Calculated properties

At the r2SCAN meta-GGA level, a Ga atom (bonded to 5 O; to 4 O without the defect; 2.35 Å from the defect) at an O vacancy (charge +2; the missing O was bonded to 3 Ga; nearest metals Ga at 1.6 Å, Ga at 2.4 Å, Ga at 3.1 Å, In at 3.3 Å and Ga at 3.6 Å) in amorphous In-Ga oxide (In:Ga = 1:5) (remark: such values missed their lab check; a learned potential made the glass; includes a lasting rearrangement of the glass) shows a quadrupole coupling C_Q of ⁷¹Ga of -20.7 MHz and a field-gradient asymmetry η of 0.63.